Simulation summary

Crystal	Space group	System	Theory	Remark	Result	measured
LiYAgP2	Pmmm	-	PET-OMAD-S (machine-learned potential)	-	formation energy from the elements -0.78 eV atom⁻¹	-
fcc Ca	Fm-3m	at 2 GPa	r2SCAN	-	DOS within ~0.2 eV of EF 1.100 states/eV per atom	-
SnSi5	P3m1	-	PBE	-	formation energy from the elements 0.11 eV atom⁻¹	-
ordered Hf0.6Zr0.4O2	R-3m	at 8 GPa	PBEsol	-	cell length a 3.529 Å; c lattice constant 43.23 Å; ρ_calc 9.378 g cm⁻³; ⟨dNN⟩ 2.153 Å; d_min(O–first shell) 2.145 Å; longest O bond length in the first coordination shell 2.180 Å	-
LaYAl2O6	P4/mmm	-	PBE	-	me* 0.52 m_e	-
alpha-GeTe	R3m	-	PBE	without LO-TO splitting	maximum zone-center phonon frequency (no LO-TO splitting) 140 cm^-1	highest zone-centre phonon 140 cm⁻¹ (rhombohedral, A1 mode, Raman)
Co2RhNiP2	P-62m	-	r2SCAN	-	largest on-site spin moment 0.922 μB	-
Pd3Au3Sn2	Pmm2	-	PET-OMat-S (machine-learned potential)	-	volume per atom 17.9 Å³ per atom	-
TiSiC2	R3m	-	WC	doubtful	me* 0.76 m_e	-
ordered GeS0.125Se0.375Te0.5	Pm	-	GLLB-SC	-	me* 0.25 m_e	-
TaMoC2	P4/mmm	on the lattice of TaNbC2	PBEsol	-	Debye temperature (elastic) 609.4 K	-
LaScO3	P3m1	on the lattice of LaLuO3	MACE-MPA-0 (machine-learned potential)	-	C11 142.6 GPa; C12 107.7 GPa; C13 43.11 GPa; C33 80.28 GPa; C44 38.60 GPa	-